Simulation summary

Crystal	Symmetry	Case	Theory	Ionization potential [eV]
GaGeP(11-20) surface	P3m1, No. 156	-	r2SCAN meta-GGA	5.18
silver diphosphide(100) surface	P21/c, No. 14	-	r2SCAN meta-GGA	4.06
Sr4Ta2O9	P-3c1	(0001) surface	r2SCAN meta-GGA	2.72
ZnInGaGeN4(100) surface	I-4, No. 82	-	r2SCAN meta-GGA	4.51